DFT results

Formula, System, Theory, Remark, Quadrupole interaction constant C_Q of the ⁷¹Ga nucleus [MHz], Electric-field-gradient (EFG) asymmetry η
amorphous InGaZnO4 (cooled at 270 K/ps), "Ga atom (bonded to 5 O; to 4 O without the defect; 3.26 Å from the defect) at an O vacancy holding one H (charge +1; as H on metal; the missing O was bonded to 2 In, 1 Ga and 1 Zn; nearest metals In at 2.0 Å, Zn at 2.2 Å, In at 2.8 Å, Ga at 3.3 Å and Ga at 3.5 Å)", DFT (r2SCAN), such values missed their lab check; a learned potential made the glass; includes a lasting rearrangement of the glass, -5.3, 0.27